Simulation summary

HfCrN$_{2}$ in Imm2, #44, in the HfMoN$_{2}$ lattice; DFT (PBE); net spin moment: 0.50 Bohr magnetons per atom
SnO$_{2}$ in P6$_{3}$/mmc, #194; HSE06@PBE; calculated band gap E$_{g}$: 3.44 eV; vs experiment: SnO2 (phase not stated): band gap 3.5 eV (approximate value, undoped n-type)
ZnGeN$_{2}$ in R3m, #160, biaxial ε$_{∥}$ = +0.8%, (0001) plane; PW91; ΔE vs. the undeformed cell: 1.578 meV atom⁻¹; mean in-plane normal stress in the tension-positive convention: 2.548 GPa
PdNiSi$_{2}$ in Pmn2$_{1}$, #31; DFT (PBE); first-shell Si bond distance (max.): 2.718 angstrom
AlGa$_{2}$P$_{3}$ in I$\bar{4}$m2, #119, biaxial ε$_{∥}$ = +2%, (001) plane; mBJ; electron effective mass: 0.37 m₀
LuLaTa$_{2}$O$_{8}$ in P2, #3; DFT (PBE); calculated minimum direct band gap: 4.154 eV
In$_{3}$Ga$_{2}$AlN$_{6}$ in Cm, #8, external pressure of 4 GPa; DFT (PBE); calculated minimum direct band gap: 0.661 eV
AlBN$_{2}$ in Cm, #8; DFT (PBEsol); electron effective mass: 0.78 m₀
CuZnAlBi$_{2}$ in Pmmm, #47; DFT (PBE); ρ: 8.020 g/cc; mean NN distance: 2.758 angstrom; lattice parameter a: 3.104 angstrom; unit-cell edge length b: 3.989 angstrom; length of lattice vector c: 9.596 angstrom; mean distance between the bismuth site and the 6 closest atoms: 3.037 angstrom
CSi7 in Cm, +1.5% biaxial strain in the (001) plane; DFT (PBE); calculated band gap E$_{g}$: 0.00 eV
In2SbAlAs4 in P3m1, on the lattice of In2GaAlAs4; DFT (PBEsol); mean NN distance: 2.509 angstrom; mean distance between the antimony site and the 4 closest atoms: 2.674 angstrom
TiCrBi in P$\bar{6}$2m, #189; rev-vdW-DF2 (remark: doubtful); net spin moment: 0.79 Bohr magnetons per atom